Calculated properties

[DFT (r2SCAN)] CdIn₂PbO₆ [R3̄]: formation energy = -1.39 eV per atom
[PET-OMat-S (machine-learned potential)] SnSiGe₂ [P3m1], [11̄00] axis strained by +4.5%, remaining dimensions unchanged: wavenumber of the lowest-lying optical phonon at the Brillouin zone centre (negative if imaginary) = 32.98 cm⁻¹
[vdW-DF3-opt2] L12 Cu₃Al [Pm3̄m] (remark: doubtful: it includes the strain energy of another functional's geometry): formation energy = -0.18 eV per atom [measured: Cu3Al (phase not stated): formation enthalpy = -16.8 kcal/mol (298 K)]
[DFT (PBEsol)] BaAuSn₃ [I4mm] (remark: without LO-TO splitting): highest-frequency Γ mode without LO–TO splitting = 165 cm⁻¹
[r²SCAN+rVV10] BiPO4 [Cmcm]: formation energy = -2.14 eV per atom [measured: BiPO4 (monoclinic, P21/c): formation enthalpy = -2.026 eV/atom]
[hybrid DFT (HSE06)] Cs₃TaO₂S₂ [Imm2]: theoretical smallest valence-to-conduction band gap at the same k-point = 4.066 eV
[mTASK] Mg₃Mn₃Se₄Te₂ [P3m1] (remark: not the ground state): maximum atom-resolved spin moment = 4.637 Bohr magnetons
[DFT (PBEsol)] Na₃SrCa₂AsSb₂ [Amm2]: longitudinal sound velocity v_l (polycrystalline) = 4.308 km/s, S-wave velocity of the polycrystalline material = 2.610 km/s, Debye characteristic temperature from elastic data = 283.9 K
[DFT (r2SCAN)] α-VIr [Cmmm]: bulk modulus K = 296 GPa
[MACE-MPA-0 (machine-learned potential)] Au₃SnBi₂ [Fmmm]: highest phonon frequency at q = 0 for the cell used in the calculation = 113.9 cm⁻¹
[hybrid DFT (HSE06)] ZrAuIn [Cmcm]: density of states N(E) averaged over approximately E_F ± 0.2 eV = 0.333 states/eV per atom
[HSEsol] TiPd₅Si₄ [P4/mmm], in the TiRu₅Si₄ lattice: magnetic moment per atom = 0.09 μ_B/atom